First-principles data

When α-AgGaO2 [R-3m, #166] is calculated with G₀W₀@r²SCAN (with r²SCAN's spin-orbit coupling added), the computed E_g^dir (G0W0+SOC) is 3.58 eV and the computed offset of the smallest direct gap above the band gap in G0W0 with SOC is 1.46 eV.
When Li2ZnSiTe4 [I-42m] is calculated with G₀W₀@r²SCAN (with r²SCAN's spin-orbit coupling added), the computed E_g^dir (G0W0+SOC) is 2.16 eV and the computed offset of the smallest direct gap above the band gap in G0W0 with SOC is 0.06 eV.
We ran G₀W₀@r²SCAN (with r²SCAN's spin-orbit coupling added) on Ag2HgSiTeS3 [Cm, #8] and found that its computed E_g^dir (G0W0+SOC) is 1.38 eV and its computed offset of the smallest direct gap above the band gap in G0W0 with SOC is 0.21 eV.
We ran G₀W₀@r²SCAN on Al4SiC4 [P63mc, #186] and found that its computed E_g^dir (G0W0+SOC) is 2.92 eV and its computed offset of the smallest direct gap above the band gap in G0W0 with SOC is 0.71 eV.